DFT results

the gas-phase dissociative electron attachment e⁻ + Sn(NMe2)4 → Sn(NMe2)3 + NMe2⁻ / B2GP-PLYP-D3(BJ)//ωB97X-D3(BJ) (remark: not checked against measurements) / Eth (thermochemical, 0 K) 1.93 eV
φ-AgIn2 (I4/mcm, #140) / DFT-r2SCAN (remark: not checked against measurements) / specific Sharvin conductance, (001) plane 0.807 ×10¹⁵ S/m² / specific Sharvin conductance, (100) plane 0.799 ×10¹⁵ S/m² / specific Sharvin conductance, (110) plane 0.737 ×10¹⁵ S/m² / specific Sharvin conductance, (101) plane 0.771 ×10¹⁵ S/m² / specific Sharvin conductance, (111) plane 0.788 ×10¹⁵ S/m² / average Sharvin conductance per unit area over all plane orientations 0.782 ×10¹⁵ S/m²
gas-phase reaction ZrI3 → ZrI2 + I / a collision-limit estimate on r2SCAN-D4//PBE0-D3(BJ) with Lindemann falloff (remark: not checked against measurements; a ground state's spin is unsure) / log10 of the upper limit to the rate constant in s⁻¹ at 300 °C in 100 Pa of N2 -18.8
MoSi2 (I4/mmm, #139), vacancy-mediated migration of Zn, on the Si sublattice, in a pair with one Si vacancy / PBEsol on r2SCAN geometries (remark: not checked against measurements; activation energies built on it missed their lab check) / migration barrier within the (001) plane 0.49 eV / upper limit on the migration energy for diffusion in all three dimensions 1.32 eV / highest transition-state energy among the impurity hops, referenced to the ground-state impurity–vacancy complex 0.37 eV
hydroxylated monoclinic ZrO2(-111), with 4.5 bridging OH per nm², carrying the product of O-H* + Ru(tmm)(CO)3 → O-Ru(CO)3(tmm·H)*, reaction Ru(CO)3(tmm·H)* + H2 → RuH(CO)3* + tmm·H2, in-plane cell area 1.33 nm² / HSE06-D3(BJ)//r2SCAN+rVV10 (remark: not checked against measurements) / ETS − EIS, with the adsorbed state as initial state (IS) 1.20 eV / TS energy relative to separated reactants 1.05 eV / reaction energy from the separated reactants to the adsorbed products -0.68 eV / ΔE_rxn (separated reactants → separated products) 0.43 eV / reaction energy from the separated reactants to the separated products, with the surface annealed -0.88 eV / E_des of the gaseous product 1.11 eV
amorphous Si2N2O, reaction Si-O + HF → Si-F + H-O of one molecule with one Si-O bond, at one 1.63 Å bond picked for a low transition state, with the attacked Si bonded to 3 O and 1 N, and the leaving O to 2 Si at an angle of 120° to the bond / PBE0-D3(BJ) on r2SCAN+rVV10 geometries (remark: barely checked against measurements; a learned potential made the glass; probably about 0.2 eV too low, to judge by coupled cluster on molecules; the attacked bond doesn't fully break) / transition-state energy relative to the gas-phase molecule and pristine glass 0.17 eV / Ea (from the molecule's lowest state next to the bond) 0.64 eV
Ti-substituted Pca2₁ HfO2, 6.25% of cation sites, (001) film with εxx = εyy = -2% in the film plane, one quasirandom Hf30Ti2O64 supercell, monodomain, index 1 for the long axis, index 3 for the polarization direction relative to fluorite / DFT (LDA) (remark: not checked against measurements) / elastic stiffness constant C44 97 GPa / elastic stiffness constant C55 110 GPa / elastic stiffness constant C66 160 GPa
appearance of Cl⁺ from gaseous MoF2Cl4 under electron impact (co-products: MoF2Cl3 + 2 e⁻) / r2SCAN-D4//ωB97X-D3(BJ) (remark: not checked against measurements) / Eth (thermochemical, 0 K) 14.93 eV
β-Si3N4(0001) with 6.0 F and 6.0 NH per nm², recoil ejection of SiF from the surface, kick along the outward normal to the group SiF as a whole, which has 3 Si-N bonds to the surface and whose Si lies 1.28 Å below the highest atom, 1.50 nm² cell at 0 K, one trajectory after a recoil of 21.86 eV / r2SCAN molecular dynamics / highest force resisting detachment of SiF from the surface 9.38 eV/Å / height gain of the SiF at peak restoring force 1.03 Å / polar angle of the SiF(NH) flight direction upon escape from the surface 50 degrees / parallel kinetic energy E∥ of SiF(NH) on clearing the surface 1.14 eV / rotation-vibration kinetic energy of the SiF(NH) fragment as it breaks free of the surface 2.95 eV / slab kinetic energy as SiF(NH) clears the surface 2.51 eV
dissociative ionization of gas-phase AlH(NH2)2 by electron impact to give Al(NH2)2⁺ + H + 2e⁻ / B2GP-PLYP-D3(BJ)//ωB97X-D3(BJ) (remark: not checked against measurements) / Eth (thermochemical, 0 K) 10.25 eV
amorphous 2:3:1 indium-gallium-zinc oxide, O atom (neighbours Ga at 1.84 Å (which has 4 O), In at 2.04 Å (6 O), In at 2.13 Å (6 O); 2.95 Å from the defect) at an O vacancy holding one H (charge +1; as H on metal; the missing O was bonded to 1 In and 2 Ga; nearest metals Ga at 1.8 Å, In at 2.2 Å, Ga at 2.9 Å, Ga at 3.4 Å and Ga at 3.6 Å) / DFT-r2SCAN (remark: not checked against measurements; a learned potential made the glass; includes a lasting rearrangement of the glass; without the cell's charged background, about 0.2 eV higher per unit of positive charge; with the core hole its sign may differ) / initial-state O 1s binding energy relative to the average for oxygen in the defect-free film -0.40 eV / defect-induced initial-state shift in the O 1s binding energy of the same atom -0.35 eV
gas-phase reaction Si(NMe2)3(Me-amd) → Si(NMe2)3 + Me-amd, Me-amd: N,N'-dimethylacetamidinato / a collision-limit estimate on CCSD(T)//PBE0-D3(BJ) (remark: not checked against measurements; the program warned about an electronic state) / log10 k∞ (s⁻¹), upper bound, 200 °C -26.1 / log10 k∞ (s⁻¹), upper bound, 300 °C -17.8 / log10 k∞ (s⁻¹), upper bound, 400 °C -11.9
LiPdIn2 (Fm-3m, #225) / TASK (remark: not checked against measurements) / product of bulk resistivity and electron mean free path, ρ₀λ, for constant mean free path 11.6 ×10⁻¹⁶ Ω m²
TiAl (P4/mmm, #123), N interstitial defect (N_i), in equilibrium with NH3 and H2 at 1 bar each, compound phases excluded / DFT-r2SCAN (remark: not checked against measurements; run without spin, though r2SCAN would give the crystal moments; beyond the dilute limit, so only a formal value) / log10 of the nitrogen solubility (atoms per host atom) at 100 °C 23.0 / log10 of the nitrogen solubility (atoms per host atom) at 400 °C 13.2 / log10 of the nitrogen solubility (atoms per host atom) at 800 °C 8.8
Ta(HCl)N adsorbed on the nitrogen-terminated (10-11) face of epsilon-phase TaN / rev-vdW-DF2 (remark: some starts fell apart, so it may be short-lived) / net Bader charge of the adsorbate -0.51 e / adsorbate-induced work function change, one adsorbate per 1.12 nm² -0.78 eV / highest harmonic vibrational frequency of the adsorbate 2696 cm-1
reaction GaCl3(PH3)(g) + e⁻ → GaCl2(PH3)(g) + Cl⁻(g) / r2SCAN-D4//ωB97X-D3(BJ) (remark: not checked against measurements) / Eth (thermochemical, 0 K) 0.70 eV
low-k organosilicate glass (SiCOH) with a 2:3 CH3:Si ratio (Si27C18O45H54 supercell), one Cl2 molecule / rev-vdW-DF2 on r2SCAN+rVV10 geometries (remark: not checked against measurements; the glass is a bond-switching model; for the intact gas, which may also react with the glass; in some cells a lower path may be missing, or the top is approximate, as no saddle converged, or what the saddle joins is unconfirmed) / median of ETS − E_gas for permeation over 5 cells (TS: highest point of the easiest path through the glass, gas: free-gas reference state) 0.42 eV / overall diffusion barrier along the optimal minimum-energy path (MEP) through the glass, referenced to the lowest-energy site (5-cell median) 0.84 eV
α-cristobalite SiO2(101) at a coverage of 4.9 F/nm², recoil ejection of O from the surface, O sitting 1.42 Å below the top atom, 2-fold coordinated to substrate Si, kicked straight out along the normal, lateral cell area 1.63 nm², 0 K / r2SCAN+rVV10 on r2SCAN geometries (remark: not checked against measurements) / energy cost of removing a neutral oxygen atom with all atomic positions fixed 9.56 eV
gas-phase PH3⁺ formation via e⁻ + InCl(PH3) → InCl + PH3⁺ + 2e⁻ / r2SCAN-D4//ωB97X-D3(BJ) (remark: not checked against measurements) / Eth (thermochemical, 0 K) 9.88 eV
water attack on cluster-modeled InAs (In(OH)2(H2O)-AsH2) with In-As bond rupture in aqueous solution, microsolvated by 3 additional waters, hydrolysis in pure water / LC-ωPBE-D3(BJ)/SMD//B3LYP-D4 (remark: this method missed its lab check; includes the metal's uptake of water; the metal may hold too few waters) / relative Gibbs energy of the pre-reactive complex (25 °C, separated reactants as zero) 2.8 kJ/mol / Gibbs free energy of the first transition state (H transfer) relative to the separated reactants at 25 °C 79.5 kJ/mol / Gibbs energy of the reaction intermediate referenced to the infinitely separated reactants (bond still intact, nothing newly coordinated to the metal except water, 25 °C) 30.6 kJ/mol / Gibbs free energy of TS2 (In–As bond cleavage) relative to the separated reactants at 25 °C 45.9 kJ/mol / free energy of the product complex with respect to the isolated reactants at 25 °C 37.8 kJ/mol
Al on Zn's site with added H near the interface of amorphous Al2O3 on amorphous InGaZn4O7, 6.7 Å into the amorphous InGaZn4O7 from interface 1 / DFT-HSE06 (remark: one site in one model; not checked against measurements) / detachment energy of hydrogen as a free atom when the Fermi level lies at the valence band edge of amorphous InGaZn4O7 5.09 eV / dissociation energy for release of a free H atom, EF at midgap of a-InGaZn4O7 3.86 eV / binding energy with respect to atomic H (positive = exothermic binding) at EF = EC of amorphous InGaZn4O7 2.62 eV
wurtzite BeO (P6_3mc, #186), H interstitial defect (H_i), lowest-energy structure on the migration pathway / DFT-HSE06 (remark: not checked against measurements) / V_rel (q = -1, EF = VBM) 6.6 Å³ / V_rel (q = -1, EF = CBM) -1.4 Å³
amorphous oxide of Ga and Zn in the atomic ratio 2:1, Ga atom (bonded to 4 O; 3.26 Å from the defect) at an O vacancy (charge +2; the missing O was bonded to 1 Ga and 2 Zn; nearest metals Ga at 1.9 Å, Zn at 2.9 Å, Ga at 2.9 Å, Zn at 3.0 Å and Zn at 3.1 Å) / HSE06 on r2SCAN geometries (remark: such values missed their lab check; a learned potential made the glass; the sign means little, as η is near 1) / ⁷¹Ga quadrupole coupling constant (C_Q) -18.4 MHz
clean monoclinic HfO2(-111) surface, Cl atom (bonded to O of the surface) of reacted Cl2 (split into Cl (on O) and Cl (on Hf)), coverage = 0.76/nm2 / r2SCAN ΔSCF on r2SCAN+rVV10 geometries (remark: not checked against measurements; other products may be lower) / Cl 2p3/2 core-level shift in the initial-state approximation (referenced to Cl bonded to Cl in gas-phase Cl2) 0.06 eV
Ga2O3 in the amorphous phase, O atom (of a hydroxyl; neighbours Ga at 1.90 Å (which has 4 O), Ga at 1.91 Å (5 O); H at 1.014 Å; 1.01 Å from the defect) at an O vacancy holding two H (charge +2; as one H on metal and a hydroxyl; the missing O was bonded to 4 Ga; nearest metals Ga at 1.8 Å, Ga at 2.1 Å, Ga at 2.2 Å, Ga at 2.4 Å and Ga at 3.3 Å) / HSE06 ΔSCF on r2SCAN geometries (remark: a learned potential made the glass; without the cell's charged background, about 0.2 eV higher per unit of positive charge) / O 1s binding energy relative to the average for oxygen in the defect-free film 1.62 eV
gas-phase ligand-exchange reaction AlF3 + TiCl4 → AlClF2 + TiCl3F / PW6B95-D3(BJ)//ωB97X-D3(BJ) (remark: not checked against measurements) / H(products) − H(reactants) at 298 K 2.0 kJ/mol
gas-phase dissociation SiCl2(SMe) → SiCl(SMe) + Cl / r2SCAN-D4//ωB97X-D3(BJ) (remark: not checked against measurements) / 0 K bond dissociation energy 3.09 eV
2H-MoS2, Si interstitial defect (Si_i), chemical potentials referenced to the elemental phases / rev-vdW-DF2 with HSE06 band edges (remark: a lower state may be missing; not checked against measurements) / formation energy (EF = Eg/2) 2.91 eV / stable charge state q at midgap EF 2 e
AlN (wurtzite), Zn content 16.7% and Zr content 16.7% of cation sites, (0001) film, biaxial strain ε = +1%, one Al32Zn8Zr8N48 quasirandom cell, no domain walls / DFT-PBEsol (remark: not checked against measurements) / piezoelectric constant e33 2.54 C m⁻² / piezoelectric constant e31 -0.66 C m⁻² / piezoelectric constant e15 -0.27 C m⁻² / piezoelectric modulus e31,f of a laterally clamped film -2.03 C m⁻²
Si(111) with one H on each top Si atom, etch step (*Si)SiH2F → *SiH + SiHF(g) (SiHF leaving), 1.15 nm² slab cell / HSE06-D3(BJ)//r2SCAN+rVV10 (remark: r2SCAN+rVV10 missed its lab check on barriers; the products lie above the transition state; the saddle covers only part of the step; the saddle may be that of another motion) / forward activation energy 2.03 eV / effective barrier including desorption, defined as the largest rise from any state to a later state 2.59 eV
gaseous Ru(dmbd)(CO)3, 10 Pa in 100 Pa of N2, dmbd: 2,3-dimethylbutadiene / unimolecular rate theory on ωB97M-V//PBE0-D3(BJ) (remark: this method missed its lab check on main-group rates) / log k upper limit (base 10, k in s⁻¹) for total one-step unimolecular decomposition at 100 °C -4.2 / log k upper limit (base 10, k in s⁻¹) for total one-step unimolecular decomposition at 200 °C 0.7 / log k upper limit (base 10, k in s⁻¹) for total one-step unimolecular decomposition at 300 °C 3.8 / log k upper limit (base 10, k in s⁻¹) for total one-step unimolecular decomposition at 400 °C 5.7 / T at which k_uni,max = 0.01 s⁻¹ (upper bound, all one-step unimolecular decomposition channels) 140 °C
transfer of one hydrogen atom from adsorbed CH2CHCCH to the Mo/N-terminated β-Mo2N(001) surface to leave adsorbed CH2CHCC / optB88-vdW//rev-vdW-DF2 (remark: the same calculation in rev-vdW-DF2 missed its lab check; the program warned about an electronic state) / activation barrier relative to the adsorbed reactant 0.49 eV / apparent activation energy relative to the gas-phase reactant -3.01 eV